Calculated properties

Within SOGGA, Ge2 La2 Mg1 Zn1 in Immm is found to have a formation energy from the elements of -0.63 eV atom⁻¹. Hf1 N3 Ti2 in P2$_{1}$/m was studied in MACE-MPA-0 (machine-learned potential), where its formation energy from the elements equals -1.78 eV atom⁻¹. CrAu5 in Pm was studied in BEEF-vdW (remark: doubtful: it includes the strain energy of another functional's geometry), where its formation energy from the elements equals 0.09 eV atom⁻¹. Co3 Cu5 Ti8 in P4mm was studied in HSE06 (remark: doubtful), where its formation energy from the elements equals -0.16 eV atom⁻¹.